First-principles data

[transition-state theory on PBEsol with r2SCAN+rVV10's prefactor] one adsorbed tin atom at a step with a triangular microfacet (B type) on the (111) surface of iridium (remark: the same calculation in r2SCAN+rVV10 missed its lab check on barriers): on-terrace surface-diffusion hopping rate per path at 25 °C = 6.2e+09 s⁻¹, on-terrace surface-diffusion hopping rate per path at 100 °C = 1.9e+10 s⁻¹, on-terrace surface-diffusion hopping rate per path at 250 °C = 6.5e+10 s⁻¹
[transition-state theory on RPBE with PBEsol's prefactor] single Au adatom at a square-microfacet (A-type) step on the Ti(0001) surface (remark: the same calculation in r2SCAN+rVV10 missed its lab check on barriers; only a scale, as the barrier is under 3 kT): on-terrace surface-diffusion hopping rate per path at 250 °C = 1.4e+11 s⁻¹, on-terrace surface-diffusion hopping rate per path at 400 °C = 2.4e+11 s⁻¹
[transition-state theory on r2SCAN+rVV10 with PBEsol's prefactor] one adsorbed copper atom at a step with a triangular microfacet (B type) on the (111) surface of palladium (remark: this method missed its lab check on barriers; the slab's magnetism may be an artefact; only a scale, as the barrier is under 3 kT): on-terrace surface-diffusion hopping rate per path at 250 °C = 1.7e+11 s⁻¹, on-terrace surface-diffusion hopping rate per path at 400 °C = 3e+11 s⁻¹
[transition-state theory on PBEsol with r2SCAN+rVV10's prefactor] single Al adatom at an A-type step on Al(111) with In in every other edge site (remark: the same calculation in r2SCAN+rVV10 missed its lab check on barriers; the adatom is metastable, as it's lower once it enters or rearranges the surface; the added element's arrangement is assumed; only a scale, as the barrier is under 3 kT): on-terrace surface-diffusion hopping rate per path at 25 °C = 5.7e+11 s⁻¹, on-terrace surface-diffusion hopping rate per path at 100 °C = 8.2e+11 s⁻¹, on-terrace surface-diffusion hopping rate per path at 250 °C = 1.2e+12 s⁻¹, on-terrace surface-diffusion hopping rate per path at 400 °C = 1.6e+12 s⁻¹